Crystal; Space group; Theory; Volume per atom [Å³ per atom]
FeZn3; R-3m; r2SCAN; 13.2